DFT results

compound  system  theory  remark  log10 uptake rate on Ru(0001) minus log10 uptake rate on Si3N4 at 150 °C  log10 uptake rate on Ru(0001) minus log10 uptake rate on Si3N4 at 250 °C  log10 uptake rate on Ru(0001) minus log10 uptake rate on Si3N4 at 350 °C
bare Ru(0001) versus amorphous Si3N4 with 4.3 NH2 and 4.3 NH per nm²  initial uptake of tris(acetylacetonato)rhodium with no inhibitor, precursor at 10 Pa  transition-state theory on r²SCAN+rVV10 (no better than guessing on published processes)  this method missed its lab check on sticking probabilities; first steps on ideal surfaces, not a film's selectivity; one patch of a glass that a learned potential made; the slab has a lower form; this approach missed its lab check on selectivity; uptake on Ru(0001) may be too high; uptake on Si3N4 may be too low  15.3  13.4  12.3